{"formula": "SrCa2MgAu4", "sg": "R-3m", "xc": "r2SCAN meta-GGA", "E_form [eV/atom]": -0.72}
{"formula": "calcium iron cobalt carbide CaFeCoC2", "sg": "I-4m2", "xc": "r2SCAN+rVV10", "remark": "doubtful: it includes the strain energy of another functional's geometry", "E_form [eV/atom]": -0.06}
{"formula": "Mo2V2Si7Ge", "sg": "Cm", "xc": "PET-OMat-S (machine-learned potential)", "E_form [eV/atom]": -0.40}
{"formula": "intermetallic Co2Pd2Ni3", "sg": "Imm2", "xc": "SevenNet-0 (machine-learned potential)", "E_form [eV/atom]": 0.09}
{"formula": "CaIn2As2O7", "sg": "R32", "xc": "DFT (PBEsol)", "E_form [eV/atom]": -1.65}
{"formula": "palladium platinum antimonide PdPt2Sb2", "sg": "R-3m", "xc": "MACE-MPA-0 (machine-learned potential)", "E_form [eV/atom]": -0.38}
{"formula": "intermetallic ZrNb3Ru", "sg": "R3m", "xc": "DFT (PBEsol)", "E_form [eV/atom]": -0.13}
{"formula": "CdVO3", "sg": "P-1", "xc": "r2SCAN+D3(BJ)", "remark": "doubtful", "E_form [eV/atom]": -2.05}
{"formula": "In2TeS", "sg": "Pmn21", "xc": "HSE06 hybrid DFT", "remark": "doubtful: it includes the strain energy of another functional's geometry", "E_form [eV/atom]": -0.46}
{"formula": "FeIn2S4", "sg": "I-42m", "xc": "r2SCAN meta-GGA", "remark": "doubtful: it includes the strain energy of another functional's geometry", "E_form [eV/atom]": -0.68}
{"formula": "GaAl2In2Sc2N7", "sg": "Cm", "xc": "PET-MAD-S 1.6+D3(BJ) (machine-learned potential)", "E_form [eV/atom]": -1.03}
{"formula": "hafnium titanium telluride Hf3TiTe8", "sg": "R-3m", "xc": "PET-OMat-S (machine-learned potential)", "remark": "doubtful: it includes the strain energy of another functional's geometry", "E_form [eV/atom]": -0.78}